{"compound": "Cr3Co2Sr5O14", "space_group": "#1", "method": "DFT (r2SCAN)", "net spin moment [μ_B/atom]": 0.25}
{"compound": "NiPtCo2Fe2", "space_group": "#123", "method": "DFT (PBE)", "net spin moment [μ_B/atom]": 1.72}
{"compound": "OsMgSr2O6", "space_group": "#225", "method": "DFT (r2SCAN)", "net spin moment [μ_B/atom]": 0.20}
{"compound": "triclinic V2NiO6", "system": "+2% strain applied along the [001] axis", "method": "PBEsol0", "net spin moment [μ_B/atom]": 0.22}
{"compound": "Co2Cu2InGa", "space_group": "P-6m2", "method": "DFT-LDA", "net spin moment [μ_B/atom]": 0.30}
{"compound": "MnGeS2", "space_group": "#12", "system": "(001)-plane biaxial strain: -1%", "method": "DFT (PBE)", "net spin moment [μ_B/atom]": 0.00}
{"compound": "CoMg2Sr2F10", "space_group": "#12", "method": "DFT (r2SCAN)", "net spin moment [μ_B/atom]": 0.00}
{"compound": "Cr2BiNa3O6", "space_group": "#12", "method": "DFT (r2SCAN)", "net spin moment [μ_B/atom]": 0.50}